Calculated properties

When IrNiSnZr (R3m, No. 160) (-1.2% uniaxial strain along [11-20]) is calculated with GGA-PBEsol, the calculated band gap is 0.00 eV. When FeMn<sub>3</sub>Pd<sub>4</sub> (P2/m, No. 10) (+1% biaxial strain in the (001) plane) is calculated with GGA-PBEsol, the calculated band gap is 0.00 eV. When AsF<sub>3</sub>O<sub>4</sub>Sn<sub>3</sub> (R3, No. 146) is calculated with vdW-DF-C09, the calculated band gap is 3.22 eV. When InMn<sub>2</sub>Rh<sub>3</sub> (P4/mmm, No. 123) (+0.8% uniaxial strain along [001]) is calculated with EV93, the calculated band gap is 0.00 eV.